Relaxed structures from a DFT study of interstitial O near the interface of HfO2 on Si(001)

They can include metastable forms and reference structures, such as a clean host or a free molecule. Learned potentials proposed many of the starting structures, and made any amorphous part.

A periodic cell (H4Hf39O91Si104), relaxed in r2SCAN:
238
Lattice="10.8885 0 0 0 10.8885 0 -0.3885 -0.5417 31.6355" pbc="T T T"
O 1.374 9.319 0.131
O 1.238 4.118 0.26
Si 7.657 8.33 0.348
Si 0.194 10.437 0.382
Si 5.389 10.681 0.417
Si 2.449 3.035 0.512
Si 0.024 5.154 0.643
Si 7.501 3.14 0.707
Si 5.883 4.93 0.698
Si 2.427 8.187 0.672
Si 1.28 1.27 1.643
Si 9.361 9.396 1.644
Si 6.577 1.306 1.821
Si 9.348 3.987 1.912
Si 4.038 4.063 1.885
Si 6.726 6.755 1.885
Si 3.964 9.464 1.87
Si 1.179 6.714 1.957
Si 8.043 10.781 3.041
Si 10.778 2.553 3.106
Si 2.585 -0.018 3.161
Si 2.671 5.415 3.212
Si 5.314 8.086 3.224
Si 10.648 8.102 3.194
Si 5.269 2.636 3.273
Si 8.09 5.433 3.281
Si 9.407 1.183 4.439
Si 1.302 3.966 4.436
Si 1.188 9.478 4.5
Si 6.706 9.475 4.518
Si 3.921 1.286 4.606
Si 6.685 4.033 4.581
Si 3.952 6.763 4.622
Si 9.412 6.749 4.662
Si 8.071 2.541 5.781
Si 0.01 5.343 5.814
Si 5.326 -0.064 5.911
Si 10.731 -0.084 5.903
Si 2.574 2.669 5.93
Si 2.54 8.134 5.911
Si 5.314 5.398 5.975
Si 8.009 8.132 5.96
Si 9.594 3.821 7.003
Si 1.194 1.304 7.257
Si 6.673 1.327 7.274
Si 3.914 4.049 7.311
Si 1.209 6.746 7.296
Si 6.516 6.922 7.329
Si 3.877 9.535 7.257
Si 9.361 9.494 7.312
O 8.532 4.828 7.692
Si 2.543 -0.013 8.62
Si 10.766 2.654 8.634
Si 7.994 -0.03 8.673
Si 5.294 2.698 8.654
Si 2.565 5.418 8.686
Si 10.703 8.114 8.659
Si 5.165 8.226 8.678
Si 7.763 5.675 8.831
Si 3.881 1.345 10.003
Si 9.347 1.372 10.003
Si 1.166 4.062 10.029
Si 1.191 9.511 9.984
Si 6.581 9.528 10.038
Si 6.567 4.116 10.068
Si 3.9 6.799 10.059
Si 9.331 6.838 10.107
Si 10.734 0.013 11.338
Si 8.005 2.78 11.349
Si 5.209 -0.001 11.395
Si 2.526 2.7 11.398
Si 5.232 5.431 11.449
Si 10.698 5.424 11.413
Si 2.529 8.172 11.383
Si 7.912 8.157 11.423
Si 6.564 1.464 12.637
Si 9.331 9.552 12.627
Si 1.21 6.789 12.741
Si 1.175 1.342 12.796
Si 3.88 4.056 12.773
Si 9.346 4.079 12.809
Si 6.595 6.758 12.839
Si 3.862 9.508 12.798
Si 7.965 0.097 13.842
Si 10.66 8.172 13.972
Si 5.249 2.724 14.149
Si 2.602 5.442 14.133
Si 2.523 -0.009 14.201
Si -0.143 2.746 14.181
Si 7.976 5.392 14.222
Si 5.192 8.115 14.168
Si 6.663 9.625 15.166
Si 9.221 1.359 15.335
Si 9.447 6.788 15.428
Si 1.099 9.439 15.439
Si 1.279 4.111 15.546
Si 3.944 1.324 15.576
Si 6.574 4.047 15.623
Si 3.896 6.751 15.665
Si 8.089 8.364 16.442
Si 10.307 -0.266 16.567
Si 0.313 5.888 16.741
Si 1.956 7.644 16.683
Si 5.535 0.009 16.765
Si 7.659 2.325 16.819
Si 2.894 2.982 16.906
Si 5.124 5.226 17.118
O 9.159 9.506 17.206
O 6.613 1.135 17.349
O 6.949 7.667 17.328
O 4.013 4.038 17.584
O 10.574 0.438 18.031
H 8.343 2.878 18.014
O 4.985 9.908 17.97
H 2.128 8.082 18.086
O 2.345 2.336 18.305
O -0.033 5.441 18.253
O 5.721 5.772 18.545
Hf 5.961 8.011 19.045
Hf 9.214 10.239 19.316
O 7.708 8.985 19.405
Hf 0.979 1.407 19.469
O 1.659 10.304 19.543
O 3.895 7.898 19.578
Hf 3.661 10.007 19.706
O 10.559 2.85 19.789
O 8.556 6.154 19.845
O 8.071 0.908 19.885
O 4.312 1.07 19.937
O 5.96 3.02 20.028
Hf 10.097 4.867 19.987
Hf 3.925 3.177 20.197
O 10.106 8.749 20.303
Hf 6.817 4.964 20.446
O 2.469 4.566 20.483
O 5.481 9.736 20.619
O 8.488 3.782 20.667
O 10.473 0.385 20.79
Hf 6.231 0.912 20.772
O 6.505 7.141 20.758
O 2.071 1.976 21.074
O 4.804 5.068 21.052
Hf 3.325 6.624 21.136
Hf 8.377 7.857 21.174
Hf 9.197 2.016 21.389
Hf 0.848 9.586 21.478
O 0.345 5.285 21.552
O 1.512 7.653 21.575
O 2.94 10.076 21.637
O 7.628 9.896 21.88
O 7.296 1.949 22.186
O 4.035 2.889 22.235
Hf 1.659 3.816 22.288
O 4.408 7.679 22.328
O 9.136 6.352 22.411
O 6.893 4.944 22.495
O 5.237 0.476 22.643
O -0.232 2.835 22.563
Hf 3.194 0.876 22.742
Hf 5.698 9.116 22.745
O 10.181 8.741 22.85
O 3.029 5.445 22.931
Hf 0.159 6.774 23.001
Hf 5.007 4.536 23.219
O 7.416 7.968 23.247
O 1.066 -0.24 23.265
O 9.213 0.781 23.398
O 2.035 2.265 23.685
Hf 8.619 9.763 23.716
Hf 7.837 6.011 24.015
Hf 0.204 1.488 24.09
Hf 6.786 1.493 24.1
O 0.865 5.05 24.063
O 1.637 7.741 24.341
O 5.961 3.245 24.404
O 6.677 10.361 24.421
O 3.301 -0.237 24.494
O 5.73 5.999 24.508
O 4.968 8.6 24.747
O 9.936 6.662 24.837
Hf 2.619 6.006 24.95
O 3.664 4.256 25.086
O 8.552 4.422 25.213
Hf 1.659 9.588 25.263
O 0.256 2.869 25.541
O 5.146 1.333 25.605
O 8.864 9.623 25.705
O 0.726 0.408 25.796
O 8.002 1.52 25.766
Hf 10.524 4.813 25.769
O 7.657 7.048 25.837
Hf 4.783 10.277 25.896
Hf 5.68 7.264 26.088
Hf 4.404 3.007 26.391
O 1.419 5.672 26.55
O 3.669 6.842 26.486
Hf 9.412 7.776 26.57
O 0.35 8.717 26.724
O 3.055 9.495 26.785
Hf 7.818 3.29 26.855
O 5.963 4.194 26.886
O 6.233 9.202 27.045
Hf 8.019 -0.131 27.315
O 2.525 2.7 27.331
Hf 0.495 1.833 27.36
O 9.794 3.39 27.361
O 9.902 6 27.512
O 4.504 0.32 27.946
O 9.829 0.504 27.865
O 7.11 1.703 28.025
Hf 2.358 6.677 28.123
O 6.126 6.736 28.095
O 8.903 8.904 28.213
O 1.446 0.225 28.548
O 4.752 2.954 28.747
O 7.845 4.328 28.742
O 3.698 5.291 28.676
Hf -0.058 9.724 28.676
Hf 3.131 9.933 28.812
Hf 5.879 4.895 28.871
Hf 10.115 4.632 29.021
O 1.649 8.465 28.993
O 0.554 2.98 29.091
Hf 2.531 3.62 29.144
O 6.942 -0.446 29.188
O 1.222 5.373 29.181
O 4.377 8.426 29.228
Hf 6.363 8.476 29.169
Hf 5.645 1.167 29.278
O 7.478 7.307 30.453
O 10.23 10.216 30.51
O 4.444 -0.057 30.645
O 2.815 2.401 30.709
O 5.393 4.844 30.787
H 7.331 2.257 30.866
O 9.802 5.099 30.922
H 2.694 6.958 31.159
O 6.115 8.988 31.559

A periodic cell (H4Hf39O91Si104), relaxed in r2SCAN:
238
Lattice="10.8885 0 0 0 10.8885 0 -0.3885 -0.5417 31.6355" pbc="T T T"
O 1.313 9.377 0.125
O 1.179 4.166 0.266
Si 7.627 8.409 0.373
Si 0.145 10.506 0.381
Si 5.34 10.732 0.403
Si 2.395 3.094 0.535
Si 10.849 5.204 0.633
Si 7.432 3.237 0.69
Si 5.811 5.019 0.7
Si 2.369 8.243 0.658
Si 1.219 1.336 1.668
Si 9.314 9.505 1.674
Si 6.52 1.395 1.779
Si 3.901 9.527 1.848
Si 9.287 4.045 1.915
Si 3.964 4.141 1.912
Si 1.103 6.776 1.933
Si 6.682 6.825 1.885
Si 8.008 0.064 3.031
Si 10.712 2.625 3.14
Si 2.533 0.036 3.163
Si 2.545 5.472 3.23
Si 5.258 8.162 3.195
Si 10.601 8.168 3.19
Si 5.218 2.693 3.26
Si 8.036 5.495 3.281
Si 6.632 9.637 4.412
Si 9.339 1.323 4.532
Si 1.168 4.053 4.522
Si 1.133 9.539 4.504
Si 3.858 1.358 4.6
Si 6.626 4.091 4.57
Si 3.859 6.84 4.566
Si 9.344 6.831 4.654
Si 7.935 8.317 5.801
Si 5.273 0.002 5.887
Si 10.68 -0.035 5.922
Si 2.514 2.723 5.941
Si 8.002 2.703 5.913
Si 5.199 5.441 5.881
Si 10.732 5.42 5.94
Si 2.491 8.186 5.904
Si 6.431 7.049 7.045
Si 3.867 9.555 7.237
Si 1.187 1.313 7.274
Si 6.645 1.328 7.281
Si 9.463 3.953 7.288
Si 3.908 4.065 7.307
Si 1.206 6.773 7.306
Si 9.33 9.487 7.303
O 7.588 6.341 7.928
Si 2.549 -0.015 8.622
Si 5.177 8.21 8.616
Si 7.998 -0.032 8.669
Si -0.105 2.638 8.676
Si 5.293 2.685 8.652
Si 2.565 5.415 8.687
Si 10.703 8.099 8.667
Si 8.285 5.208 8.846
Si 3.922 1.301 10.007
Si 9.389 1.315 10.025
Si 6.69 4.006 10.034
Si 3.959 6.764 10.025
Si 1.226 9.475 9.98
Si 6.63 9.454 10.001
Si 1.231 4.017 10.057
Si 9.504 6.696 10.158
Si -0.103 -0.041 11.347
Si 5.269 -0.067 11.376
Si 2.593 2.65 11.41
Si 8.059 2.691 11.394
Si 5.343 5.387 11.376
Si 7.98 8.042 11.357
Si 2.592 8.13 11.369
Si -0.045 5.365 11.51
Si 9.382 9.457 12.59
Si 6.616 1.377 12.656
Si 3.983 4.017 12.735
Si 1.226 1.298 12.799
Si 9.407 4.025 12.826
Si 6.658 6.705 12.818
Si 1.329 6.755 12.79
Si 3.916 9.466 12.79
Si 8.024 0 13.829
Si -0.164 8.123 13.972
Si 5.312 2.672 14.144
Si 2.717 5.389 14.139
Si 5.251 8.062 14.15
Si 2.576 -0.052 14.199
Si -0.087 2.692 14.191
Si 8.03 5.345 14.22
Si 6.715 9.561 15.172
Si 9.272 1.288 15.314
Si 9.502 6.743 15.424
Si 1.154 9.4 15.442
Si 1.35 4.068 15.532
Si 3.994 1.285 15.574
Si 6.631 3.998 15.624
Si 3.973 6.709 15.672
Si 8.145 8.313 16.453
Si 10.358 10.576 16.57
Si 0.373 5.845 16.726
Si 2.018 7.598 16.671
Si 5.583 -0.036 16.758
Si 7.718 2.266 16.801
Si 2.945 2.943 16.906
Si 5.181 5.183 17.124
O 9.213 9.458 17.213
O 6.668 1.083 17.339
O 7.012 7.618 17.348
O 4.064 3.999 17.587
O 10.607 0.416 18.027
H 8.421 2.808 17.989
O 5.024 9.873 17.968
H 2.181 8.032 18.076
O 0.012 5.404 18.237
O 2.379 2.309 18.302
O 5.765 5.736 18.552
Hf 5.991 7.991 19.04
Hf 9.242 10.227 19.311
O 7.727 8.984 19.408
Hf 1.008 1.392 19.467
O 1.685 10.287 19.543
O 3.923 7.879 19.577
Hf 3.689 9.991 19.707
O 10.588 2.835 19.786
O 8.593 6.149 19.847
O 8.1 0.898 19.882
O 4.345 1.053 19.931
O 5.987 3.007 20.031
Hf 10.127 4.856 19.975
Hf 3.955 3.162 20.203
O 10.127 8.74 20.304
Hf 6.843 4.951 20.445
O 2.493 4.55 20.483
O 5.499 9.718 20.625
O 8.517 3.773 20.658
O 10.499 0.374 20.786
Hf 6.262 0.888 20.773
O 6.532 7.125 20.752
O 2.099 1.962 21.074
O 4.827 5.055 21.054
Hf 3.348 6.612 21.137
Hf 8.398 7.848 21.172
Hf 9.221 2.007 21.384
O 0.363 5.281 21.545
Hf 0.872 9.578 21.479
O 1.534 7.645 21.578
O 2.965 10.067 21.637
O 7.635 9.908 21.883
O 7.319 1.942 22.181
O 4.062 2.878 22.241
Hf 1.677 3.81 22.285
O 4.431 7.665 22.328
O 9.151 6.35 22.415
O 6.913 4.946 22.495
O 5.255 0.469 22.643
O -0.21 2.829 22.557
Hf 3.211 0.87 22.743
O 10.195 8.74 22.849
Hf 5.709 9.113 22.751
O 3.047 5.434 22.933
Hf 0.174 6.77 23
Hf 5.031 4.53 23.222
O 7.43 7.971 23.242
O 1.083 -0.243 23.262
O 9.237 0.778 23.394
O 2.053 2.262 23.685
Hf 8.633 9.765 23.713
Hf 7.847 6.017 24.015
Hf 0.222 1.486 24.089
Hf 6.793 1.495 24.09
O 0.875 5.047 24.06
O 1.649 7.735 24.343
O 6.014 3.26 24.404
O 6.687 10.361 24.433
O 3.31 -0.247 24.49
O 5.736 6.002 24.509
O 4.977 8.6 24.748
O 9.946 6.666 24.837
Hf 2.63 5.998 24.948
O 3.677 4.243 25.09
O 8.558 4.43 25.208
Hf 1.667 9.584 25.265
O 0.261 2.87 25.54
O 5.132 1.348 25.578
O 8.878 9.627 25.702
O 0.738 0.409 25.796
O 8.007 1.522 25.759
Hf 10.527 4.813 25.765
O 7.662 7.055 25.838
Hf 4.793 10.286 25.889
Hf 5.684 7.266 26.09
Hf 4.385 2.998 26.411
O 1.422 5.669 26.545
O 3.67 6.846 26.484
Hf 9.42 7.783 26.569
O 0.361 8.716 26.73
Hf 7.801 3.299 26.835
O 3.064 9.499 26.783
O 5.94 4.196 26.892
O 6.24 9.211 27.046
Hf 8.018 -0.125 27.303
O 2.516 2.703 27.345
Hf 0.486 1.836 27.36
O 9.778 3.39 27.352
O 9.902 6.002 27.505
O 4.502 0.343 27.927
O 9.827 0.507 27.858
O 7.097 1.71 28.005
Hf 2.342 6.686 28.114
O 6.129 6.745 28.104
O 8.907 8.909 28.213
O 1.44 0.234 28.55
O 7.829 4.336 28.731
O 3.68 5.299 28.662
Hf -0.064 9.735 28.691
O 4.741 2.965 28.775
Hf 3.13 9.947 28.805
Hf 5.863 4.905 28.873
Hf 10.094 4.636 29.012
O 1.647 8.48 29
O 0.537 2.99 29.088
O 6.942 -0.431 29.188
Hf 2.51 3.638 29.154
O 1.206 5.386 29.182
O 4.381 8.448 29.228
Hf 6.364 8.493 29.168
Hf 5.643 1.178 29.27
O 7.486 7.379 30.486
O 10.192 10.28 30.505
O 4.406 -0.026 30.617
O 2.775 2.449 30.741
H 7.271 2.372 30.846
O 5.34 4.923 30.784
O 9.748 5.125 30.899
H 2.639 7.015 31.148
O 6.072 9.04 31.569

A periodic cell (H4Hf39O91Si104, charge +1, net moment 1 μB), relaxed in r2SCAN:
238
Lattice="10.8885 0 0 0 10.8885 0 -0.3885 -0.5417 31.6355" pbc="T T T"
O 1.363 9.282 0.135
O 1.238 4.11 0.27
Si 7.692 8.361 0.354
Si 0.204 10.419 0.376
Si 5.407 10.692 0.421
Si 2.452 3.029 0.509
Si 0.023 5.147 0.642
Si 7.499 3.141 0.717
Si 5.883 4.934 0.701
Si 2.442 8.168 0.659
Si 1.287 1.247 1.626
Si 9.371 9.444 1.689
Si 6.59 1.306 1.839
Si 9.351 3.982 1.915
Si 4.032 4.056 1.894
Si 6.775 6.755 1.855
Si 3.973 9.46 1.854
Si 1.19 6.705 1.953
Si 8.061 -0.053 3.109
Si 10.768 2.509 3.075
Si 2.588 -0.032 3.156
Si 2.646 5.39 3.232
Si 5.364 8.088 3.173
Si 10.676 8.113 3.185
Si 5.269 2.625 3.272
Si 8.113 5.446 3.286
Si 1.253 3.895 4.415
Si 9.402 1.272 4.533
Si 4.008 6.762 4.546
Si 1.189 9.484 4.513
Si 6.713 9.474 4.519
Si 3.918 1.27 4.599
Si 6.681 4.04 4.554
Si 9.449 6.775 4.656
Si -0.051 5.248 5.788
Si 2.634 8.126 5.829
Si 5.326 -0.076 5.91
Si 10.731 -0.067 5.937
Si 2.57 2.647 5.923
Si 8.052 2.676 5.903
Si 5.327 5.391 5.932
Si 8.041 8.146 5.96
Si 1.431 6.529 7.049
Si 9.408 4.066 7.249
Si 1.177 1.333 7.276
Si 6.63 1.355 7.267
Si 3.958 4.009 7.271
Si 6.649 6.797 7.284
Si 3.919 9.487 7.261
Si 9.262 9.613 7.342
O 0.31 7.328 7.895
Si 2.549 -0.027 8.618
Si 10.724 2.705 8.643
Si 8.042 5.455 8.619
Si 5.267 8.14 8.643
Si 7.925 0.05 8.706
Si 5.292 2.686 8.659
Si 2.644 5.349 8.657
Si 10.46 8.36 8.893
Si 3.862 1.351 9.999
Si 9.344 1.4 10.021
Si 1.165 4.083 10.012
Si 6.654 4.117 9.964
Si 3.919 6.798 10.017
Si 6.56 9.527 10.035
Si 9.229 6.815 10.141
Si 1.185 9.595 10.055
Si 5.188 -0.004 11.398
Si 10.724 0.065 11.394
Si 2.514 2.711 11.4
Si 8 2.793 11.361
Si 5.287 5.43 11.38
Si 10.701 5.452 11.408
Si 2.536 8.17 11.364
Si 7.844 8.139 11.458
Si 6.554 1.463 12.626
Si 9.322 9.536 12.613
Si 3.915 4.067 12.722
Si 1.219 6.799 12.73
Si 1.164 1.387 12.826
Si 9.344 4.104 12.801
Si 3.842 9.512 12.792
Si 6.549 6.758 12.862
Si 7.96 0.091 13.845
Si 10.665 8.178 13.976
Si 5.251 2.729 14.144
Si 2.626 5.448 14.114
Si 2.509 0.001 14.206
Si -0.159 2.778 14.203
Si 7.964 5.404 14.227
Si 5.156 8.12 14.188
Si 6.638 9.632 15.156
Si 9.207 1.373 15.334
Si 9.438 6.798 15.421
Si 1.09 9.453 15.445
Si 1.283 4.136 15.528
Si 3.937 1.337 15.557
Si 6.567 4.054 15.621
Si 3.877 6.761 15.676
Si 8.072 8.377 16.453
Si 10.294 -0.253 16.572
Si 0.307 5.906 16.748
Si 1.945 7.664 16.698
Si 5.522 0.016 16.772
Si 7.648 2.333 16.828
Si 2.883 2.989 16.904
Si 5.115 5.232 17.125
O 9.142 9.518 17.194
O 6.6 1.141 17.342
O 6.93 7.673 17.318
O 4.005 4.041 17.565
O 10.564 0.442 18.033
H 8.333 2.882 18.022
O 4.965 9.912 17.957
H 2.126 8.099 18.099
O -0.036 5.427 18.244
O 2.323 2.325 18.279
O 5.713 5.774 18.545
Hf 5.956 8.007 19.064
Hf 9.212 10.24 19.325
O 7.711 8.978 19.397
Hf 0.98 1.408 19.479
O 1.653 10.302 19.54
O 3.891 7.894 19.576
Hf 3.655 10.006 19.712
O 10.557 2.847 19.789
O 8.555 6.149 19.838
O 8.069 0.91 19.881
O 4.318 1.066 19.931
O 5.967 3.02 20.024
Hf 10.094 4.864 19.993
Hf 3.937 3.172 20.231
O 10.108 8.745 20.298
O 2.474 4.558 20.488
Hf 6.82 4.956 20.458
O 5.483 9.723 20.607
O 8.493 3.78 20.679
O 10.471 0.382 20.792
Hf 6.233 0.896 20.775
O 6.508 7.134 20.763
O 2.079 1.974 21.075
O 4.808 5.061 21.062
Hf 3.323 6.617 21.142
Hf 8.383 7.854 21.177
Hf 9.196 2.011 21.398
O 0.347 5.282 21.55
Hf 0.846 9.58 21.481
O 1.513 7.649 21.576
O 2.938 10.072 21.635
O 7.628 9.896 21.871
O 7.291 1.943 22.185
O 4.05 2.875 22.251
Hf 1.654 3.814 22.295
O 4.407 7.676 22.327
O 9.136 6.346 22.405
O 6.896 4.94 22.501
O 5.236 0.456 22.64
O -0.231 2.831 22.564
Hf 3.192 0.864 22.754
O 10.177 8.737 22.842
Hf 5.699 9.108 22.751
O 3.031 5.439 22.934
Hf 0.158 6.77 23.003
Hf 5.013 4.533 23.233
O 7.421 7.969 23.245
O 1.067 -0.245 23.265
O 9.215 0.779 23.392
O 2.034 2.26 23.685
Hf 8.619 9.763 23.716
Hf 7.839 6.011 24.017
Hf 0.204 1.482 24.094
Hf 6.784 1.492 24.101
O 0.864 5.044 24.061
O 1.635 7.735 24.342
O 5.981 3.251 24.416
O 6.681 10.358 24.424
O 3.301 -0.25 24.496
O 5.73 6.001 24.51
O 4.972 8.595 24.748
O 9.933 6.66 24.834
Hf 2.619 6 24.951
O 3.667 4.249 25.087
O 8.552 4.421 25.208
Hf 1.661 9.58 25.268
O 0.255 2.863 25.543
O 5.135 1.333 25.589
O 8.877 9.622 25.7
O 0.727 0.401 25.797
O 8.005 1.519 25.76
Hf 10.52 4.806 25.767
O 7.654 7.045 25.84
Hf 4.791 10.275 25.895
Hf 5.678 7.26 26.096
Hf 4.399 3.001 26.398
O 1.414 5.661 26.546
O 3.665 6.836 26.489
Hf 9.41 7.772 26.57
O 0.356 8.704 26.734
Hf 7.809 3.294 26.847
O 3.064 9.486 26.786
O 5.953 4.201 26.887
O 6.241 9.204 27.043
Hf 8.022 -0.125 27.307
O 2.519 2.7 27.333
Hf 0.492 1.829 27.363
O 9.785 3.385 27.358
O 9.899 5.995 27.508
O 4.504 0.326 27.938
O 9.831 0.499 27.868
O 7.106 1.709 28.012
Hf 2.336 6.666 28.118
O 6.126 6.74 28.108
O 8.898 8.902 28.209
O 1.447 0.22 28.55
O 4.745 2.958 28.744
O 7.837 4.33 28.74
O 3.686 5.296 28.685
Hf -0.054 9.718 28.671
Hf 3.139 9.927 28.802
Hf 5.868 4.895 28.868
Hf 10.099 4.626 29.018
O 1.662 8.46 28.997
O 0.545 2.976 29.093
Hf 2.522 3.621 29.144
O 6.952 -0.432 29.183
O 1.207 5.368 29.182
Hf 6.397 8.487 29.167
Hf 5.644 1.172 29.271
O 4.415 8.466 29.26
O 7.54 7.354 30.461
O 10.228 10.193 30.51
O 4.474 -0.022 30.664
O 2.814 2.402 30.709
O 5.39 4.842 30.79
H 7.338 2.254 30.88
O 9.795 5.088 30.925
H 2.71 6.944 31.146
O 6.137 9.001 31.578

A periodic cell (H4Hf39O91Si104, charge -2), relaxed in r2SCAN:
238
Lattice="10.8885 0 0 0 10.8885 0 -0.3885 -0.5417 31.6355" pbc="T T T"
O 1.299 9.321 0.112
O 1.2 4.14 0.235
Si 7.627 8.355 0.366
Si 0.151 10.469 0.393
Si 5.333 10.679 0.414
Si 2.41 3.06 0.531
Si 10.878 5.177 0.647
Si 7.435 3.171 0.703
Si 5.825 4.965 0.711
Si 2.368 8.205 0.667
Si 1.236 1.294 1.663
Si 9.312 9.462 1.67
Si 6.525 1.324 1.803
Si 9.303 4.009 1.9
Si 3.976 4.097 1.913
Si 6.694 6.778 1.886
Si 3.902 9.479 1.865
Si 1.135 6.734 1.965
Si 7.996 -0.033 3.078
Si 10.728 2.588 3.119
Si 2.543 0.001 3.177
Si 5.276 8.115 3.205
Si 10.61 8.133 3.194
Si 5.219 2.645 3.27
Si 2.584 5.426 3.257
Si 8.061 5.46 3.288
Si 9.349 1.288 4.506
Si 1.191 3.995 4.506
Si 1.145 9.506 4.522
Si 6.655 9.51 4.502
Si 3.875 1.305 4.626
Si 6.632 4.049 4.573
Si 3.911 6.792 4.599
Si 9.38 6.791 4.668
Si 5.29 -0.053 5.916
Si 10.696 -0.022 5.914
Si 8.003 2.648 5.896
Si 2.524 2.684 5.948
Si 5.245 5.4 5.943
Si 10.778 5.366 5.923
Si 2.542 8.161 5.912
Si 7.963 8.177 5.938
Si 9.381 3.982 7.244
Si 1.181 1.312 7.296
Si 6.62 1.327 7.298
Si 3.909 4.024 7.321
Si 1.264 6.747 7.285
Si 6.576 6.796 7.271
Si 3.9 9.512 7.282
Si 9.334 9.551 7.293
O 9.367 6.763 7.632
Si 8.267 5.67 8.462
Si 10.449 7.853 8.491
Si 10.717 2.673 8.646
Si 5.232 8.129 8.642
Si 2.519 -0.063 8.653
Si 7.986 -0.013 8.676
Si 5.307 2.709 8.692
Si 2.582 5.407 8.688
Si 6.77 4.192 9.848
Si 1.099 9.376 9.866
Si 3.885 1.313 9.987
Si 9.365 1.344 10.033
Si 1.173 4.045 10.037
Si 6.608 9.472 10.02
Si 3.937 6.77 10.06
Si 9.354 6.738 10.28
Si -0.104 -0.056 11.293
Si 8.004 2.79 11.305
Si 5.351 5.371 11.339
Si 2.525 8.167 11.33
Si 5.226 -0.041 11.371
Si 2.547 2.669 11.389
Si -0.129 5.373 11.512
Si 7.915 8.111 11.463
Si 6.593 1.441 12.603
Si 9.363 9.525 12.613
Si 3.954 4.041 12.709
Si 1.185 1.301 12.775
Si 9.363 4.017 12.827
Si 6.59 6.713 12.839
Si 1.282 6.776 12.759
Si 3.872 9.468 12.775
Si 7.993 0.076 13.82
Si 10.694 8.147 13.964
Si 5.274 2.692 14.123
Si 2.683 5.415 14.117
Si 2.545 -0.036 14.185
Si -0.115 2.697 14.188
Si 7.997 5.361 14.215
Si 5.201 8.081 14.164
Si 6.69 9.597 15.148
Si 9.241 1.323 15.337
Si 9.474 6.759 15.414
Si 1.127 9.416 15.44
Si 1.328 4.086 15.524
Si 3.968 1.299 15.567
Si 6.593 4.012 15.615
Si 3.929 6.726 15.682
Si 8.124 8.341 16.427
Si 10.331 10.594 16.562
Si 0.342 5.86 16.719
Si 1.977 7.615 16.683
Si 5.564 -0.019 16.752
Si 7.678 2.294 16.811
Si 2.929 2.963 16.903
Si 5.156 5.197 17.122
O 9.186 9.477 17.224
O 6.996 7.65 17.341
O 6.637 1.101 17.363
O 4.049 4.007 17.63
O 10.593 0.422 18.036
H 8.354 2.851 18.011
O 5.017 9.884 17.98
H 2.129 8.039 18.094
O -0.015 5.415 18.24
O 2.369 2.332 18.317
O 5.761 5.751 18.554
Hf 5.981 8.003 19.021
Hf 9.226 10.232 19.308
O 7.713 8.989 19.42
Hf 0.991 1.398 19.454
O 3.915 7.894 19.586
O 1.68 10.3 19.552
Hf 3.686 10.003 19.701
O 10.575 2.843 19.793
O 8.086 0.903 19.893
O 4.322 1.071 19.937
O 8.581 6.159 19.859
O 5.967 3.017 20.043
Hf 10.118 4.865 19.972
Hf 3.926 3.179 20.164
O 10.114 8.751 20.315
Hf 6.827 4.969 20.435
O 2.477 4.571 20.481
O 5.488 9.747 20.638
O 8.5 3.781 20.653
O 10.488 0.383 20.791
Hf 6.243 0.923 20.772
O 6.517 7.139 20.75
O 4.813 5.074 21.046
O 2.078 1.976 21.07
Hf 3.343 6.63 21.137
Hf 8.379 7.856 21.176
Hf 9.214 2.018 21.38
Hf 0.864 9.593 21.479
O 0.351 5.288 21.55
O 1.525 7.657 21.579
O 2.958 10.078 21.64
O 7.633 9.903 21.894
O 7.319 1.953 22.189
O 4.03 2.906 22.223
Hf 1.676 3.819 22.282
O 4.425 7.679 22.336
O 9.147 6.363 22.427
O 6.902 4.958 22.492
O 5.249 0.499 22.646
O -0.22 2.84 22.562
Hf 3.205 0.888 22.733
Hf 5.704 9.131 22.753
O 3.038 5.449 22.935
O 10.198 8.751 22.867
Hf 0.172 6.778 23.004
Hf 5.016 4.542 23.211
O 1.08 -0.226 23.261
O 7.419 7.972 23.25
O 9.228 0.783 23.407
O 2.048 2.275 23.686
Hf 8.629 9.767 23.72
Hf 7.844 6.016 24.021
Hf 0.217 1.498 24.09
Hf 6.796 1.5 24.1
O 0.874 5.057 24.068
O 1.654 7.747 24.342
O 5.972 3.249 24.384
O 6.679 10.368 24.424
O 3.315 -0.226 24.489
O 5.739 6.002 24.516
O 9.949 6.67 24.845
O 4.975 8.607 24.756
Hf 2.629 6.011 24.959
O 3.674 4.26 25.098
O 8.559 4.43 25.223
Hf 1.667 9.596 25.264
O 0.265 2.881 25.542
O 5.151 1.347 25.616
O 8.855 9.63 25.711
O 0.739 0.422 25.794
O 8.003 1.526 25.773
Hf 10.535 4.827 25.779
O 7.668 7.058 25.841
Hf 4.783 10.288 25.905
Hf 5.693 7.273 26.096
Hf 4.402 3.011 26.412
O 3.681 6.855 26.487
O 1.432 5.692 26.56
Hf 9.427 7.79 26.576
O 0.353 8.737 26.707
O 3.053 9.515 26.784
Hf 7.826 3.291 26.868
O 5.971 4.188 26.893
O 6.23 9.205 27.055
Hf 8.019 -0.135 27.328
O 2.53 2.703 27.344
Hf 0.498 1.842 27.363
O 9.803 3.403 27.363
O 9.909 6.013 27.518
O 9.83 0.518 27.861
O 4.511 0.321 27.954
O 7.115 1.697 28.037
Hf 2.396 6.701 28.143
O 6.136 6.736 28.105
O 8.921 8.918 28.217
O 1.447 0.241 28.548
O 7.851 4.328 28.747
O 3.713 5.282 28.656
Hf -0.062 9.742 28.702
O 4.76 2.949 28.761
Hf 3.127 9.953 28.83
Hf 5.886 4.894 28.888
Hf 10.134 4.649 29.031
O 1.631 8.486 28.99
O 0.559 2.993 29.089
O 6.934 -0.457 29.198
Hf 2.534 3.628 29.163
O 1.242 5.389 29.184
O 4.316 8.372 29.174
Hf 6.317 8.473 29.196
Hf 5.654 1.167 29.301
O 7.467 7.338 30.46
O 10.211 10.27 30.509
O 4.396 -0.093 30.604
O 2.796 2.417 30.727
H 7.229 2.297 30.843
O 5.358 4.873 30.785
O 9.793 5.135 30.906
H 2.638 6.989 31.144
O 6.048 8.977 31.528
